IrBi3O7 in Cmcm, sulfur-on-bismuth substitution (S_Bi) (4-fold site), 1/12 substitution / PBEsol (remark: doubtful: the cell's symmetry or starting geometry may have kept it from a lower structure) / DOS within ~0.4 eV of E_F 0.369 states/eV per atom
Sc2PdCu in Fm-3m / rVV10+U / DOS within ~0.4 eV of E_F 0.819 states/eV per atom
HfZr2MoC4 in P-1, N substituting for C (next to 2 Hf, 1 Mo and 3 Zr), 1 in 16 / HSE12s / DOS within ~0.4 eV of E_F 0.260 states/eV per atom
BaLaPd2Ga2 in P-3m1, cobalt-on-palladium substitution (Co_Pd), 1/8 substitution / MS0 / DOS within ~0.4 eV of E_F 0.756 states/eV per atom
LaY4Se5 in R-3m, neutral nitrogen interstitial defect (N_i), 30-atom simulation cell / r2SCAN / DOS within ~0.4 eV of E_F 0.426 states/eV per atom
SnPtS2Te2 in Imm2, antimony-on-tellurium substitution (Sb_Te) (next to 2 Pt and 1 Sn), 1/8 substitution / optB88-vdW / DOS within ~0.4 eV of E_F 0.246 states/eV per atom
YScSb2 in R-3m / r2SCAN+SOC / DOS within ~0.4 eV of E_F 0.145 states/eV per atom
Cu2Al3 in Fmmm / r2SCAN / DOS within ~0.4 eV of E_F 0.323 states/eV per atom
Cr8Rh in I4/mmm, neutral chromium vacancy (V_Cr) (14-fold site), 27-atom simulation cell / HSE06 / DOS within ~0.4 eV of E_F 0.601 states/eV per atom
Ba3Hg10In in C2/m, Sn substituting for Hg (10-fold site), 1 in 20 / r2SCAN / DOS within ~0.4 eV of E_F 0.462 states/eV per atom
La2Cu4Ge3As in P4mm / HSEsol / DOS within ~0.4 eV of E_F 0.145 states/eV per atom
MgLa3Pt2AuIn2 in Amm2, Hg substituting for In, 1 in 8 / rMS-RPBEl / DOS within ~0.4 eV of E_F 0.631 states/eV per atom
AgZn4 in C2/m, neutral zinc on the silver site (Zn_Ag), 30-atom simulation cell / r2SCAN+D4 / DOS within ~0.4 eV of E_F 0.287 states/eV per atom
Hf3ZrN4 in P6_3/mmc, bismuth-on-hafnium substitution (Bi_Hf) (site 1 of 2), 5.56% Bi doping / PBEsol / DOS within ~0.4 eV of E_F 0.252 states/eV per atom
ZrWN in P4/nmm, neutral N interstitial, 24-atom cell / r2SCAN+D3(BJ)-ATM / DOS within ~0.4 eV of E_F 0.656 states/eV per atom
Y3ScRu6Ni2 in R3m / r2SCAN / DOS within ~0.4 eV of E_F 0.794 states/eV per atom / formation energy referenced to the R-3m phases of Sc2Ru3Ni and Y2Ru3Ni 6.375 meV atom⁻¹
Cs2U2HfTiTe10 in P2/m / LDA / DOS within ~0.4 eV of E_F 1.037 states/eV per atom / degree of spin polarisation around E_F 66.36 % / maximum local spin moment 1.692 μ_B
La2Pd4Ga3Si in C222, zinc-on-gallium substitution (Zn_Ga) (4-fold site), 1/9 substitution / PBEsol / DOS within ~0.4 eV of E_F 0.598 states/eV per atom
Ca2MgCu3Sn4 in C222, hafnium-on-calcium substitution (Hf_Ca), 1/6 substitution / r2SCAN+SOC / DOS within ~0.4 eV of E_F 0.309 states/eV per atom
Nb2Si3C5 in P3m1, neutral carbon vacancy (V_C) (site 1 of 5), 40-atom simulation cell / r2SCAN / DOS within ~0.4 eV of E_F 0.305 states/eV per atom
MnCo2Ge in Fm-3m, Zn substituting for Ge, 1 in 8 / r2SCAN+rVV10 / DOS within ~0.4 eV of E_F 0.446 states/eV per atom / degree of spin polarisation around E_F 45.62 % / net spin magnetic moment per cell 38.55 μ_B / maximum local spin moment 3.182 μ_B
La2PtPd5 in Pbam / r2SCAN+SOC / DOS within ~0.4 eV of E_F 0.309 states/eV per atom
Hf5Ge3 in P6_3/mcm, tungsten-on-hafnium substitution (W_Hf) (8-fold site), 1/20 substitution / HSE06 / DOS within ~0.4 eV of E_F 0.386 states/eV per atom
La5Cu2Bi in I4/mcm / BEEF-vdW / DOS within ~0.4 eV of E_F 1.335 states/eV per atom
Pd8Zn2P in P4/mmm / vdW-DF3-opt1 / DOS within ~0.4 eV of E_F 0.697 states/eV per atom
Fe3Si in Fm-3m, Cu substituting for Si, 12.5% Cu / r2SCAN / DOS within ~0.4 eV of E_F 0.734 states/eV per atom / degree of spin polarisation around E_F -40.60 % / net spin magnetic moment per cell 51.21 μ_B / maximum local spin moment 2.546 μ_B
Mg3Y2CuAu in Amm2 / WC / DOS within ~0.4 eV of E_F 0.658 states/eV per atom
Ti2Ru in I4/mmm, vanadium-on-titanium substitution, 1/18 substitution / r2SCAN / DOS within ~0.4 eV of E_F 0.901 states/eV per atom
Cu7Zn2 in P-62m, neutral copper vacancy (V_Cu) (12-fold site), 27-atom simulation cell / r2SCAN / DOS within ~0.4 eV of E_F 0.279 states/eV per atom
D019 MoIr3, zinc-on-iridium substitution (Zn_Ir), 1/18 substitution / PBEsol / DOS within ~0.4 eV of E_F 0.646 states/eV per atom
Ni3In in Pm-3m, Sb substituting for In, 1 in 8 / r2SCAN / DOS within ~0.4 eV of E_F 0.723 states/eV per atom / net spin magnetic moment per cell 6.449 μ_B / maximum local spin moment 0.339 μ_B
IrPt in P4/nmm, copper-on-iridium substitution (Cu_Ir), 1/16 substitution / PBEsol (remark: doubtful: the average over energy may be far from the value at the Fermi level itself, and can even change the other way) / DOS within ~0.4 eV of E_F 1.107 states/eV per atom